We ran r2SCAN+rVV10 on InGeTe<sub>3</sub> (space group R-3) (temperature: 390, grain: 20) and found that its c-axis lattice thermal conductivity at 390 K from the Boltzmann transport equation with r2SCAN is 0.56 W m⁻¹ K⁻¹.